r2SCAN + spin-orbit coupling run on rhombohedral ordered SrTe₀.₅S₀.₅ in R3̄m, no. 166, p-type transport finished: thermoelectric power at 600 K and a carrier density of 1e+18 cm⁻³ = 521 uV/K, thermoelectric power at 600 K and a carrier density of 1e+19 cm⁻³ = 326 uV/K, thermoelectric power at 600 K and a carrier density of 1e+20 cm⁻³ = 156 uV/K, thermoelectric power at 600 K and a carrier density of 1e+21 cm⁻³ = 66 uV/K
r2SCAN meta-GGA run on tetragonal Ba₂YCu₃O₆ in P4/mmm, no. 123, T/K = 600 finished: 50% thermal conductivity accumulation frequency = 76 1/cm, 90% thermal conductivity accumulation frequency = 311 1/cm
r2SCAN + spin-orbit coupling run on fluorite-type barium difluoride, conduction-band electrons finished: maximum PF/τ at 300 K = 10 ×10¹⁰ W/(m K² s), maximum PF/τ at 600 K = 31 ×10¹⁰ W/(m K² s), maximum PF/τ at 900 K = 56 ×10¹⁰ W/(m K² s)
r2SCAN meta-GGA run on BiCuOS in P4/nmm finished: Fröhlich polaron coupling constant for holes = 1.73, hole-polaron binding energy E_b = 60 meV, hole-polaron mass m_pol = 1.3 m0, mean longitudinal optical phonon energy = 34 meV
r2SCAN meta-GGA run on GaAl7N8 in Cm, at 600 K finished: phonon thermal conductivity along the a axis = 49 W/mK, κ_lat (b axis) = 58 W/mK, lattice part of the thermal conductivity along c = 54 W/mK
HSE06 + spin-orbit coupling run on orthorhombic Al₂HfO₅ in Cmcm, no. 63, p-type transport finished: thermoelectric power at 600 K and a carrier density of 1e+18 cm⁻³ = 706 uV/K, thermoelectric power at 600 K and a carrier density of 1e+19 cm⁻³ = 508 uV/K, thermoelectric power at 600 K and a carrier density of 1e+20 cm⁻³ = 318 uV/K, thermoelectric power at 600 K and a carrier density of 1e+21 cm⁻³ = 159 uV/K
HSE06 + spin-orbit coupling run on orthorhombic Rb₂As₃ in Fmmm, no. 69, p-type transport finished: thermoelectric power at 900 K and a carrier density of 1e+18 cm⁻³ = 467 uV/K, thermoelectric power at 900 K and a carrier density of 1e+19 cm⁻³ = 394 uV/K, thermoelectric power at 900 K and a carrier density of 1e+20 cm⁻³ = 210 uV/K, thermoelectric power at 900 K and a carrier density of 1e+21 cm⁻³ = 70 uV/K
r2SCAN meta-GGA run on triclinic CaSi₂B₂O₈ in P1̄, no. 2, T/K = 300 finished: median phonon MFP for thermal transport = 11 nm, median v_g of heat-carrying phonons = 4.6 km/s, κ-weighted median phonon relaxation time = 2.2 ps